Computed values

| crystal | symmetry | functional | remark | magnetization M [μ_B/atom] |
|---|---|---|---|---|
| Al5Ru2TiSi | #5 | r²SCAN | - | 0.00 |
| AlGa2Sc | #164 | r²SCAN | - | 0.00 |
| pseudobrookite magnesium dititanate | - | GGA-PBEsol | - | 0.00 |
| Al3GaO6 | #206 | r²SCANh | - | 0.00 |
| CaIrSn2 | Immm | rev-vdW-DF2 | - | 0.00 |
| LaSr2N2Cl | #164 | r²SCAN | - | 0.00 |
| Sr8Ti7O24 | #2 | r²SCAN+U | - | 0.00 |
| Zn2NF | I-42d | r²SCAN+rVV10 | - | 0.00 |
| WSn2O5 | #63 | GGA-PBEsol | - | 0.00 |
| HfZrAs2 | P-6m2 | r²SCAN | - | 0.00 |
| Hf4Fe4Sn3Sb | P-43m | r²SCAN | - | 0.58 |
| NaHoGe2Te4 | R-3m | r²SCAN+rVV10 | 4f moments left out | 0.00 |
| Cu17Au5Bi2 | I4/mmm | r²SCAN | - | 0.00 |
| W3Au2C2 | P63/mmc | r²SCAN | - | 0.00 |
| PtCO3 | #11 | HSE06+D3 | - | 0.00 |
| VNbTi3O11 | #11 | r²SCAN+rVV10 | - | 0.00 |
| chalcopyrite CuGaTe2 | I-42d | r²SCAN | - | 0.00 |
| Ga4InAs5 | #4 | r²SCAN+rVV10 | - | 0.00 |
| Cs4Ta2Ni3Zn2As7 | P1 | r²SCAN+rVV10 | - | 0.00 |
| Mo2IrScO8 | #12 | r²SCAN+U | - | 0.00 |
| Pt3Ce | #221 | r²SCAN | - | 0.00 |
| Ga2CaTe4 | #82 | r²SCAN | - | 0.00 |
| Sn2GaIr | #64 | r²SCAN | - | 0.00 |
| hexagonal Laves phase Ir3Mg2Si | - | r²SCAN | - | 0.00 |
| CsCl-type GaRh | - | r²SCAN | - | 0.00 |
| gamma-YPS | #14 | r²SCAN | - | 0.00 |
| AgMo3O10 | Pnna | r²SCAN+U | the magnetic order is undecided | 0.07 |
| Co4IrPt4 | I4/mmm | r²SCAN | - | 1.20 |
| AuPd3S4 | #84 | r²SCAN | - | 0.00 |
| Mn2SiP4O14 | #15 | r²SCAN+U | - | 0.00 |
| Ba3Lu3IrO9 | R3 | r²SCAN | - | 0.00 |
| InSiO6As | #5 | r²SCAN | - | 0.00 |